Simulation summary

transition-state theory on r2SCAN+rVV10 run on amorphous SiO2 film surface with an areal OH density of 4.1/nm², tetrakis(dimethylamido)hafnium adsorbed on a full inhibitor layer of butyltrihydroxysilane (bound by Si(nBu)(OH)3 + H* → SiC4H11O2* + H2O; 2.8 per nm²), 1.45 nm² cell, gas at 10 Pa (remark: not checked against measurements; one patch of a glass that a learned potential made; the slab has a lower form; with estimated vibrations) finished: log10 of the equilibrium fractional coverage by the intact molecule, ignoring reactions (250 °C) = -5.9